Computed values

Calculations on thorium palladium silicide (ThPd2Si2) (I4/mmm, tetragonal) with DFT (r2SCAN) yield a theoretical band gap with spin-orbit coupling of 0.00 eV.
With r2SCAN shifted to the HSE06 gap, we obtain for mercury chromium plutonium oxide (HgCrPuO6) (P21/c, monoclinic) a refractive index at long wavelengths of 2.22, an electronic permittivity of 4.93, a refractive index at 589 nm of 2.35, a birefringence at long wavelengths of 0.314, a birefringence at 589 nm of 0.341 and an onset of direct absorption at 1 per μm of 2.59 eV.
Calculations on intermetallic ZrPdAg (P63/mmc, hexagonal) with DFT (r2SCAN) yield a unscreened plasma energy of free electrons of 4.78 eV, a least unscreened plasma energy over polarisations of 3.81 eV, a lowest plasmon of 10.08 eV, a plasmonic quality −ε1/ε2 at 633 nm of 0.48, a sunlight absorbed by an opaque piece of 39 % and a daylight through a 10 nm film of 45 %.
Calculations on CH5NaO6P2 (P21/c, monoclinic) with r2SCAN+rVV10 yield a shear modulus of 19.0 GPa, a Young's modulus of 46.5 GPa, a Poisson ratio of 0.23, a density of 2.19 g/cm³, a hydrostatic bulk modulus of 26.7 GPa and a universal anisotropy index of 0.91.
Calculations on CaTiSb2 (R-3m) with r2SCAN+rVV10 yield an energy of formation of -0.81 eV/atom.
With DFT (r2SCAN), we obtain for ScCo2GeC (Cmcm, orthorhombic) an absorption of a small sphere in water (400 to 700 nm) of 14 μm²/μm³ and an absorption of a small sphere in water (700 to 1350 nm) of 4.4 μm²/μm³.
Calculations on SrCaFe2O5 (Pna21) with r2SCAN+U yield a largest spin moment within a sphere of 3.88 μB, a mean spin splitting in the top 1 eV of filled states of 0.009 eV, a mean spin splitting in the bottom 1 eV of empty states of 0.008 eV and a best other order less best altermagnet of 16 meV per magnetic atom.
Calculations on In3AsS2 (Immm, orthorhombic) with DFT (r2SCAN) yield an absorption of a small sphere in water (400 to 700 nm) of 16 μm²/μm³ and an absorption of a small sphere in water (700 to 1350 nm) of 11 μm²/μm³.
Calculations on intermetallic Ca2AuIn3 (Pmm2, orthorhombic) with DFT (r2SCAN) yield a reflectance (450 nm) of 46 %, a reflectance (550 nm) of 58 %, a reflectance (633 nm) of 69 % and a reflectance (650 nm) of 70 %.
Calculations on intermetallic Mn4Rh3Pt (R-3m, rhombohedral) with DFT (r2SCAN) yield a states at Fermi level with spin-orbit coupling of 0.32 per eV per atom and a cohesive energy with spin-orbit coupling of 4.74 eV/atom.
With DFT (r2SCAN), we obtain for ruthenium zinc silicide (RuZn2Si) (P63/mmc, hexagonal) a reflectance (450 nm) of 43 %, a reflectance (550 nm) of 46 %, a reflectance (633 nm) of 41 % and a reflectance (650 nm) of 40 %.
Calculations on intermetallic SrNiZnGa (R3m, rhombohedral) with DFT (r2SCAN) yield a permittivity at 633 nm (ε1) of -4.0 and a permittivity at 633 nm (ε2) of 8.8.
Calculations on intermetallic Ag2GaAl6 (Immm, orthorhombic) with DFT (r2SCAN) yield a shear modulus of 17.7 GPa, a Young's modulus of 49.8 GPa, a Poisson ratio of 0.40, a density of 4.99 g/cm³, a hydrostatic bulk modulus of 86.0 GPa and a universal anisotropy index of 2.3.
Calculations on C13H17NO4S (P21, monoclinic) with r2SCAN+rVV10 shifted to the HSE06 gap yield a refractive index at 589 nm (along b) of 1.60, a refractive index at 589 nm (at 8° from c) of 1.71 and a refractive index at 589 nm (nearly perpendicular to the bc plane) of 1.76.
With DFT (r2SCAN), we obtain for intermetallic YNiZn4 (P-6m2, hexagonal) an energy of formation of -0.38 eV/atom.
Calculations on cesium silver calcium bromide (Cs2AgCaBr5) (Cmc21, orthorhombic) with r2SCAN+rVV10 yield a volume of 35.8 Å³/atom.
Calculations on silver manganese palladium oxide (Ag3MnPd3O8) (C2/m, monoclinic) with DFT (r2SCAN) yield a mean Bader charge (Ag) of 0.60 e, a mean Bader charge (Mn) of 1.97 e, a mean Bader charge (Pd) of 1.26 e and a mean Bader charge (O) of -0.94 e.
With r2SCAN+rVV10, we obtain for BiCu3O2(SeO3)2Cl (Pmmn, orthorhombic) an electron mass within layers of 1.9 m_e, an electron density of states mass of 1.2 m_e, an effective density of conduction states at 300 K of 3.4e+19 per cm³, a distance to the next conduction band of its spin of 0.02 eV, a distance to the conduction bottom of the other spin of 2.05 eV and a hole mass of 2.3 m_e.
With DFT (r2SCAN), we obtain for W2Mo3Si3 (Ibam) a field gradient Vzz (W) of -10.5 ×10²¹ V/m² and a field gradient's asymmetry (W) of 0.63.
With DFT (r2SCAN), we obtain for Fr3TlF6 (P21/c) an energy above hull of 0.0 meV/atom, a density of 6.60 g/cm³ and a formation energy with spin-orbit coupling of -2.584 eV/atom.
With DFT (r2SCAN), we obtain for intermetallic Pd2AuZn6 (P-62m, hexagonal) an energy of formation of -0.30 eV/atom.
Calculations on SbNSe (P21/c, monoclinic) with r2SCAN+rVV10 yield an electrons per atom (filled shells, Se 4p) of 4.4 and a band centre from the valence band top (filled shells, Se 4p) of -2.52 eV.
With r2SCAN+U, we obtain for Fr2UI6 (Fm-3m) an energy of formation of -1.46 eV/atom.
Calculations on Np2PuScP4 (P2/m) with DFT (r2SCAN) yield a net moment of 0.61 μB/atom.